DFT (r2SCAN) predicts that FeAl7Nb8O32 [Pm] has a shear elastic modulus of 79 GPa and an elastic modulus of 208 GPa.

r2SCAN+rVV10 predicts that AgCdAlTe3 [Cm] has a shear elastic modulus of 15 GPa and an elastic modulus of 40 GPa.

DFT (r2SCAN) gives ordered Mg0.5Hg0.5S [I-42d] a shear elastic modulus of 18 GPa and an elastic modulus of 48 GPa.

DFT (r2SCAN) gives Sr2DySbO6 [P21/c] a shear elastic modulus of 79 GPa and an elastic modulus of 201 GPa.

DFT (r2SCAN) gives CuS [R-3m] a shear elastic modulus of 16 GPa and an elastic modulus of 42 GPa.

DFT (r2SCAN) predicts that Ta6NbVP8 [Cmm2] has a shear elastic modulus of 124 GPa and an elastic modulus of 310 GPa.

DFT (r2SCAN) predicts that PaPdGa4Ge [P4/mmm] has a shear elastic modulus of 63 GPa and an elastic modulus of 158 GPa.

DFT (r2SCAN) gives thallium metaniobate (TlNbO3) [P4mm] a shear elastic modulus of 31.1 GPa and an elastic modulus of 79.9 GPa.

DFT (r2SCAN) predicts that Zn17Zr17TaN36 [Cm] has a shear elastic modulus of 83 GPa and an elastic modulus of 217 GPa.

DFT-PBEsol gives Co2BeSi [Fm-3m] a shear elastic modulus of 147 GPa and an elastic modulus of 368 GPa.

DFT (r2SCAN) gives Fe2Sb [P-3m1] a shear elastic modulus of 53 GPa and an elastic modulus of 135 GPa.

DFT (r2SCAN) gives Y9CN5F6 [Cm] a shear elastic modulus of 81 GPa and an elastic modulus of 200 GPa.

r2SCAN+rVV10 predicts that CsPtGa4Ge2 [P4/mmm] has a shear elastic modulus of 21 GPa and an elastic modulus of 53 GPa.

DFT (r2SCAN) gives Pt2ZrIn [P63/mmc] a shear elastic modulus of 50 GPa and an elastic modulus of 137 GPa.

r2SCAN+D4 predicts that GaSeBr [P3m1] has a shear elastic modulus of 13 GPa and an elastic modulus of 34 GPa.

r2SCAN+rVV10 predicts that C4HB3N3 [R-3m] has a shear elastic modulus of 106 GPa and an elastic modulus of 256 GPa.

DFT (r2SCAN) predicts that MoIrPt7 [Fmm2] has a shear elastic modulus of 96 GPa and an elastic modulus of 259 GPa.

DFT (r2SCAN) predicts that La2FeIr3 [R-3m] has a shear elastic modulus of 51 GPa and an elastic modulus of 137 GPa.

r2SCAN+rVV10 predicts that Sr3TeS2 [Immm] has a shear elastic modulus of 30 GPa and an elastic modulus of 74 GPa.

r2SCAN+rVV10 gives Li16V3S11 [R-3m] a shear elastic modulus of 41 GPa and an elastic modulus of 99 GPa.

r2SCAN+rVV10 predicts that TmPS [Pnma] has a shear elastic modulus of 64 GPa and an elastic modulus of 157 GPa.

r2SCAN+U+rVV10 predicts that Cr4O5F2 [P1] has a shear elastic modulus of 51 GPa and an elastic modulus of 131 GPa.

DFT (r2SCAN) gives RbBa4O4 [P4/nmm] a shear elastic modulus of 13 GPa and an elastic modulus of 33 GPa.

DFT (r2SCAN) predicts that CsTa3O6 [P63/mcm] has a shear elastic modulus of 37 GPa and an elastic modulus of 96 GPa.